First-principles data

Crystal  Space group  Method  Remark  Highest zone-center phonon [cm⁻¹]
CdMg₃Se₂Te₂  Pm, No. 6  PET-OMAD-S (machine-learned potential)  without LO-TO splitting  293